DFT results

Compound, Space group, Case, Functional, Net spin on the atom (in its Voronoi cell) [electrons], Net s spin on the atom (in its PAW sphere) [electrons], Net p spin on the atom (in its PAW sphere) [electrons]
diamond cubic elemental silicon, Fd3̄m, "lattice vacancy adjacent to a Te substitutional, charge +1, spin 1/2, about Cs symmetry, nucleus: Si with 4 Si at 2.34 to 2.38 Å, 5.94 Å from the atom with the most spin, mean of 2 alike", HSE06, 0.021, 0.002, 0.009